Compound & Space group & Case & Method & Remark & Result \\
\hline
Cd3ZnSe3Te & P3m1 & Bi substituting for Te, 1 in 4 & hybrid DFT (HSE06) & - & calculated gap between filled and empty levels 0.000 eV \\
Mn$_{2}$Na$_{14}$O$_{9}$ & P$\bar{3}$ & - & HSE03 & - & calculated gap between filled and empty levels 1.508 eV; largest spin moment on one atom 4.427 μB \\
wurtzite InN & - & zinc-for-indium substitution (Zn$_{In}$), site fraction 1/18 & DFT-PBE & - & calculated gap between filled and empty levels 0.000 eV \\
2H-Se$_{2}$W & - & bismuth-for-tungsten substitution (Bi$_{W}$), site fraction 1/8 & PBE0 & - & calculated gap between filled and empty levels 0.000 eV \\
AlGa$_{5}$N$_{3}$P$_{3}$ & P3m1 & neutral gallium vacancy defect (Vac$_{Ga}$) (site 5 of 5), 48-site supercell & DFT-PBE & doubtful: the moment doesn't fit the electron count, so bands are partly filled on this k-mesh & calculated gap between filled and empty levels 0.000 eV \\
CdHg2Te3 & P2 & - & DFT (LDA) & - & calculated gap between filled and empty levels 0.000 eV \\
Ge$_{6}$Si & C2/m & arsenic-for-germanium substitution (As$_{Ge}$) (site 4 of 6), site fraction 1/36 & DFT (LDA) & - & calculated gap between filled and empty levels 0.000 eV \\
Al$_{8}$As$_{2}$N$_{5}$P & C222 & dopants far apart & DFT-PBEsol & - & calculated gap between filled and empty levels 0.000 eV \\
N$_{5}$Nb$_{3}$Ta$_{2}$ & C2 & - & LAK & - & calculated gap between filled and empty levels 0.000 eV \\
MoSTe & P$\bar{3}$m1 & neutral molybdenum vacancy defect (Vac$_{Mo}$), (0001) biaxial strain ε = -0.8% (indexed on the ordered crystal's axes), 24 atoms per cell & DFT (LDA) & - & calculated gap between filled and empty levels 0.000 eV \\
CdMg$_{5}$O$_{6}$ & C2/m & neutral magnesium vacancy defect (Vac$_{Mg}$) (site 1 of 3), 24-site supercell & PBE0 & doubtful: the step to a band edge, which was taken from another method's bands, may not hold here & calculated gap between filled and empty levels 0.000 eV \\
Sn3Si5 & P-43m & neutral Si vacancy (next to 1 Si and 3 Sn), 32-atom cell & hybrid DFT (HSE06) & - & calculated gap between filled and empty levels 0.000 eV \\